DFT (PBEsol) run on Cs2Y2MgCdSe6 (space group Amm2) (remark: without LO-TO splitting) finished: highest zone-center phonon = 331 cm⁻¹
DFT (PBEsol) run on rhombohedral Ag₂MgSnCl₆ (space group R3) finished: bulk modulus = 44 GPa
DFT (PBEsol) run on cubic In₄PBi₃ (space group P4̄3m) finished: volume = 34 Å³ per atom
HISS run on hexagonal CeLiGe (space group P6₃/mmc) finished: theoretical band gap = 0.0 eV
SCAN0 run on tetragonal NaInSnO₄ (space group I4̄), lattice fixed to that of NaInGeO₄ finished: theoretical band gap = 4.5 eV
r2SCAN meta-GGA run on rhombohedral PdCu (space group R3̄m) finished: lattice constant a = 4.214 Å, lattice constant c = 5.160 Å, density = 10.67 g/cm³, mean distance to the nearest neighbour = 2.580 Å, mean distance from Cu to its 8 nearest neighbours = 2.580 Å
HSE06 hybrid DFT run on orthorhombic FeB₂ (space group Pnma), under an applied pressure of 15 GPa finished: theoretical smallest direct gap = 1.470 eV
HSEsol run on PdNi2Ga (space group P4/mmm) finished: magnetic moment = 0.3 μB per atom